LaLuRh6B4 (space group P6/mmm) / DFT (PBE) / transverse speed of sound in a polycrystal: 3.244 km/s / elastic Debye temperature: 452.4 K
Sc2In2AlGaN6 (space group Pm) / MACE-MPA-0+D3(BJ) (machine-learned potential) / transverse speed of sound in a polycrystal: 4.243 km/s / elastic Debye temperature: 634.4 K
Sc6In2GaN9 (space group P-31m) / PET-OMat-S+D3(BJ) (machine-learned potential) / transverse speed of sound in a polycrystal: 4.593 km/s / elastic Debye temperature: 674.9 K
Hf3ZrO4S2Te2 (space group P1) / MACE-MPA-0 (machine-learned potential) / transverse speed of sound in a polycrystal: 2.013 km/s / elastic Debye temperature: 263.7 K
Al3BNP3 (space group Amm2) / MACE-MPA-0 (machine-learned potential) / transverse speed of sound in a polycrystal: 4.250 km/s / elastic Debye temperature: 566.9 K
Na4Mg4SbP3 (space group Cm) / DFT (PBEsol) / transverse speed of sound in a polycrystal: 2.711 km/s / elastic Debye temperature: 301.7 K
SrBaPbF6 (space group P3m1) / SevenNet-0 (machine-learned potential) / transverse speed of sound in a polycrystal: 2.195 km/s / elastic Debye temperature: 276.7 K
MnZn3S4 (space group Pm-3m) / PET-OMat-S (machine-learned potential) / transverse speed of sound in a polycrystal: 2.906 km/s / elastic Debye temperature: 377.1 K